{"formula": "Ga3AlTe3Se", "sg": "Cm", "xc": "r2SCAN+D3(BJ)", "hole mass (harmonic mean over directions) [m_e]": 0.297}
{"formula": "TlKGe2H6", "sg": "Pm", "xc": "LDA", "hole mass (harmonic mean over directions) [m_e]": 0.534}
{"formula": "SnS2", "sg": "Fd-3m", "case": "at 1 GPa", "xc": "r2SCAN", "hole mass (harmonic mean over directions) [m_e]": 0.825}
{"formula": "Zn3MgS2Se2", "sg": "Cmm2", "xc": "r2SCAN", "hole mass (harmonic mean over directions) [m_e]": 0.399}
{"formula": "SbAs7O12", "sg": "P1", "xc": "TASK", "remark": "doubtful", "hole mass (harmonic mean over directions) [m_e]": 2.090}
{"formula": "C10H6Cl2N2S2", "sg": "P-1", "case": "at 3 GPa", "xc": "SCAN+rVV10", "hole mass (harmonic mean over directions) [m_e]": 3.474}
{"formula": "Zn4Mg2Se5S", "sg": "P1", "xc": "vdW-DF", "hole mass (harmonic mean over directions) [m_e]": 0.370}
{"formula": "C18H10I2N2", "sg": "P21/c", "xc": "r2SCAN+D3(BJ)", "hole mass (harmonic mean over directions) [m_e]": 2.565}